Calculated properties

| Compound | System | Method | m(CH3) within the atomic spheres at t = 108.26 fs [μ_B] |
|---|---|---|---|
| α-cristobalite SiO2(101) with 2.4 OSiMe3 and 2.4 OH per nm² | recoil ejection of CH3 from the surface, 1.63 nm² cell, 0 K, one simulation of a 5.055 eV kick along the outward normal to the whole CH3 unit, which is anchored by 1 C-Si bond and whose C sits 1.00 Å below the top atom | r²SCAN molecular dynamics | 0.45 |